crystal  space group  case  theory  remark  result
ZrSi2  Cmcm, #63  nitrogen–vacancy defect pair (N_{i}–V_{Zr})  r²SCAN  not checked against measurements  formation energy relative to the most stable N site in the extreme Zr-rich limit, where a native defect has zero formation energy 2.54 eV; formation energy relative to the most stable N site in the extreme Si-rich limit, where a native defect has zero formation energy 0.00 eV; ΔEf relative to the most stable N site (midpoint chemical potentials) 0.19 eV
Pt2Si  I4/mmm, #139  nitrogen interstitial (N_{i})  RPBE  not checked against measurements  formation energy relative to the most stable N site in the extreme Pt-rich limit, where a native defect has zero formation energy 0.31 eV
OsSi  Pm-3m, #221  nitrogen–vacancy defect pair (N_{i}–V_{Si})  PBEsol  not checked against measurements  formation energy relative to the most stable N site in the extreme Os-rich limit, where a native defect has zero formation energy 0.00 eV; formation energy relative to the most stable N site in the extreme Si-rich limit, where a native defect has zero formation energy 2.26 eV; ΔEf relative to the most stable N site (midpoint chemical potentials) 0.00 eV